Simulation summary

[r2SCAN] Mn1 S8 V4 [No. 194]: me* (DOS) = 1.2 m_0, effective conduction band density of states (300 K) = 3.3e+19 per cm³, CB1–CB2 separation within the CBM spin channel = 0.09 eV, hole effective mass = 6.1 m_0, hole density-of-states effective mass = 8.1 m_0, effective density of states at the valence band edge at room temperature = 5.8e+20 per cm³
[r2SCAN] Ba2 La1 Nb1 O6 [No. 12]: me* (DOS) = 1.3 m_0, effective conduction band density of states (300 K) = 3.8e+19 per cm³, gap to the next-higher conduction band = 0.43 eV, hole effective mass = 2.8 m_0, hole density-of-states effective mass = 8.9 m_0, effective density of states at the valence band edge at room temperature = 6.7e+20 per cm³
[r2SCAN] Ag2 Ba1 S4 Si1 [No. 23]: me* (DOS) = 0.30 m_0, effective conduction band density of states (300 K) = 4.1e+18 per cm³, gap to the next-higher conduction band = 1.32 eV, hole effective mass = 0.49 m_0, hole density-of-states effective mass = 0.49 m_0, effective density of states at the valence band edge at room temperature = 8.5e+18 per cm³
[r²SCAN+U] MgV3O8 [C2/c]: me* (DOS) = 14 m_0, effective conduction band density of states (300 K) = 1.3e+21 per cm³, CB1–CB2 separation within the CBM spin channel = 0.00 eV, hole effective mass = 5.2 m_0, hole density-of-states effective mass = 4.6 m_0, effective density of states at the valence band edge at room temperature = 2.5e+20 per cm³
[r2SCAN] Ba2 O6 Sr1 Te1 [No. 148]: me* (DOS) = 0.48 m_0, effective conduction band density of states (300 K) = 8.5e+18 per cm³, gap to the next-higher conduction band = 1.29 eV, hole effective mass = 4.2 m_0, hole density-of-states effective mass = 10 m_0, effective density of states at the valence band edge at room temperature = 8e+20 per cm³
[r²SCAN+U] K2Ni(H2P2O7)2·2H2O [No. 2]: me* (DOS) = 13 m_0, effective conduction band density of states (300 K) = 1.2e+21 per cm³, CB1–CB2 separation within the CBM spin channel = 0.01 eV, opposite-spin CB edge relative to the overall CB minimum = 0.65 eV, hole effective mass = 11 m_0, hole density-of-states effective mass = 9.0 m_0
[r²SCAN+rVV10] C10H13N3O3 [No. 4]: me* (DOS) = 9.2 m_0, effective conduction band density of states (300 K) = 7e+20 per cm³, gap to the next-higher conduction band = 0.00 eV, hole effective mass = 6.6 m_0, hole density-of-states effective mass = 6.4 m_0, effective density of states at the valence band edge at room temperature = 4e+20 per cm³
[r²SCAN+rVV10] C20H19ClN2O [No. 1]: me* (DOS) = 9.8 m_0, effective conduction band density of states (300 K) = 7.7e+20 per cm³, gap to the next-higher conduction band = 0.95 eV, hole effective mass = 20 m_0, hole density-of-states effective mass = 12 m_0, effective density of states at the valence band edge at room temperature = 1e+21 per cm³
[r²SCAN+rVV10] Cs1 La1 Se3 Zn1 [No. 63]: me* (DOS) = 0.42 m_0, effective conduction band density of states (300 K) = 6.9e+18 per cm³, gap to the next-higher conduction band = 0.36 eV, hole effective mass = 1.2 m_0, hole density-of-states effective mass = 2.4 m_0, effective density of states at the valence band edge at room temperature = 9.4e+19 per cm³
[r2SCAN] Bi2 Ni4 Sb2 Ti3 [No. 121]: me* (DOS) = 2.8 m_0, effective conduction band density of states (300 K) = 1.2e+20 per cm³, gap to the next-higher conduction band = 0.00 eV, hole effective mass = 0.82 m_0, hole density-of-states effective mass = 2.3 m_0, effective density of states at the valence band edge at room temperature = 8.7e+19 per cm³
[r²SCAN+rVV10] C16H12BrNO5S [P-1]: me* (DOS) = 11 m_0, effective conduction band density of states (300 K) = 9.5e+20 per cm³, gap to the next-higher conduction band = 0.00 eV, hole effective mass = 10 m_0, hole density-of-states effective mass = 5.7 m_0, effective density of states at the valence band edge at room temperature = 3.4e+20 per cm³
[r²SCAN+U+rVV10] Cl7 Co1 Cs3 [No. 14]: me* (DOS) = 3.7 m_0, effective conduction band density of states (300 K) = 1.8e+20 per cm³, CB1–CB2 separation within the CBM spin channel = 0.00 eV, opposite-spin CB edge relative to the overall CB minimum = 1.12 eV, hole effective mass = 5.6 m_0, hole density-of-states effective mass = 2.9 m_0
[r2SCAN] As1 Cl1 Na6 O5 [No. 216]: me* (DOS) = 0.44 m_0, effective conduction band density of states (300 K) = 7.4e+18 per cm³, gap to the next-higher conduction band = 2.95 eV, energy offset between the first and second valence bands = 0.00 eV
[r2SCAN] CaHg2TeO6 [R-3]: me* (DOS) = 0.33 m_0, effective conduction band density of states (300 K) = 4.7e+18 per cm³, gap to the next-higher conduction band = 2.10 eV, hole effective mass = 2.4 m_0, hole density-of-states effective mass = 3.9 m_0, effective density of states at the valence band edge at room temperature = 1.9e+20 per cm³
[r2SCAN] O9 Si3 Sr1 Ti1 [No. 188]: me* (DOS) = 8.0 m_0, effective conduction band density of states (300 K) = 5.6e+20 per cm³, gap to the next-higher conduction band = 0.02 eV, hole effective mass = 2.8 m_0, hole density-of-states effective mass = 7.2 m_0, effective density of states at the valence band edge at room temperature = 4.8e+20 per cm³
[r2SCAN] I2 O6 Pb1 [No. 14]: me* (DOS) = 3.5 m_0, effective conduction band density of states (300 K) = 1.6e+20 per cm³, gap to the next-higher conduction band = 0.00 eV, hole effective mass = 3.2 m_0, hole density-of-states effective mass = 3.9 m_0, effective density of states at the valence band edge at room temperature = 1.9e+20 per cm³
[r²SCAN+rVV10] C4H11Br2N [No. 62]: me* (DOS) = 4.5 m_0, effective conduction band density of states (300 K) = 2.4e+20 per cm³, gap to the next-higher conduction band = 0.00 eV, hole effective mass = 10 m_0, hole density-of-states effective mass = 9.5 m_0, effective density of states at the valence band edge at room temperature = 7.4e+20 per cm³
[r²SCAN+U] Cr2 Mn1 O8 Ta1 [No. 65]: me* (DOS) = 6.9 m_0, effective conduction band density of states (300 K) = 4.6e+20 per cm³, CB1–CB2 separation within the CBM spin channel = 1.04 eV, hole effective mass = 3.0 m_0, hole density-of-states effective mass = 6.3 m_0, effective density of states at the valence band edge at room temperature = 4e+20 per cm³
[r²SCAN+U] Cl3 Co1 Tl1 [No. 194]: me* (DOS) = 20 m_0, effective conduction band density of states (300 K) = 2.3e+21 per cm³, CB1–CB2 separation within the CBM spin channel = 0.00 eV, hole effective mass = 5.6 m_0, hole density-of-states effective mass = 8.8 m_0, effective density of states at the valence band edge at room temperature = 6.6e+20 per cm³
[r2SCAN] ordered Mg0.5Cd0.5In2S4 [No. 160]: me* (DOS) = 0.15 m_0, effective conduction band density of states (300 K) = 1.5e+18 per cm³, gap to the next-higher conduction band = 0.84 eV, hole effective mass = 1.8 m_0, hole density-of-states effective mass = 8.9 m_0, effective density of states at the valence band edge at room temperature = 6.6e+20 per cm³
[r2SCAN] F1 O2 Sb1 [No. 9]: me* (DOS) = 0.48 m_0, effective conduction band density of states (300 K) = 8.4e+18 per cm³, hole effective mass = 6.3 m_0, hole density-of-states effective mass = 8.6 m_0, effective density of states at the valence band edge at room temperature = 6.3e+20 per cm³, energy offset between the first and second valence bands = 0.00 eV
[r2SCAN] BiPtSbO6 [P-31c]: me* (DOS) = 3.0 m_0, effective conduction band density of states (300 K) = 1.3e+20 per cm³, gap to the next-higher conduction band = 0.43 eV, hole effective mass = 1.7 m_0, hole density-of-states effective mass = 3.0 m_0, effective density of states at the valence band edge at room temperature = 1.3e+20 per cm³
[r2SCAN] Pd2 S3 Sr1 [No. 92]: me* (DOS) = 3.5 m_0, effective conduction band density of states (300 K) = 1.6e+20 per cm³, gap to the next-higher conduction band = 0.00 eV, hole effective mass = 1.4 m_0, hole density-of-states effective mass = 1.5 m_0, effective density of states at the valence band edge at room temperature = 4.6e+19 per cm³
[r2SCAN] Mg2 N3 Nb1 [No. 15]: me* (DOS) = 1.2 m_0, effective conduction band density of states (300 K) = 3.3e+19 per cm³, gap to the next-higher conduction band = 1.20 eV, hole effective mass = 0.72 m_0, hole density-of-states effective mass = 0.76 m_0, effective density of states at the valence band edge at room temperature = 1.6e+19 per cm³